Computed values

MgHgPb2S2Se2 [P2/m, monoclinic]; HLE17; theoretical band gap 0.31 eV
LaAuS2(010) [C2/m, monoclinic], 4.6 Å thick; r²SCAN+D3(BJ); theoretical band gap 2.56 eV
In4AlP4As(100) [I-4m2, tetragonal], 8.3 Å thick; optPBE-vdW; theoretical band gap 1.18 eV
CsHgFCl2(010) [P21/m, monoclinic], 9.0 Å thick; GGA-PBEsol (remark: doubtful: the cells may differ in a second way, such as a distortion that only some of them made, so their differences needn't come from the stated change); theoretical band gap 2.58 eV
NiCuAl3, (11-20)-oriented film, thickness ≈ 8 Å, Mg substituted for the outermost Al; HSE; theoretical band gap 0.00 eV
La4RuIr [Cmmm, orthorhombic]; WC; theoretical band gap 0.00 eV
PtPd2Te3Se3 [P3m1]; r²SCAN; theoretical band gap 0.00 eV
Y4HfZr2O12 [P-1]; r²SCAN+rVV10; theoretical band gap 4.82 eV
LaCrF6 [Fm-3m, cubic]; HSE; theoretical band gap 5.79 eV
Sc2Ni2Zn(010) [Immm, orthorhombic], 10.2 Å thick; r²SCAN; theoretical band gap 0.00 eV
Sr2SnS3 [C2/c, monoclinic]; HSEsol; theoretical band gap 2.57 eV
γ-InSe [R3m]; GW (G0W0 from r²SCAN); theoretical band gap 1.38 eV; vs lab value: band gap = 1.32 eV (rhombohedral, indirect)
In8Al, (100)-oriented film, thickness ≈ 10 Å, Cd substituted for the outermost In; HSE; theoretical band gap 0.00 eV
Ni2AlP [P21/c], (010) surface, 13.6 Å film; HISS; theoretical band gap 0.00 eV
ScZn2 [P63/mmc, hexagonal]; HSE03; theoretical band gap 0.00 eV
Rb2LiCrI6(10-10) [P-3m1, trigonal], 13.6 Å thick; DFT-LDA; theoretical band gap 0.92 eV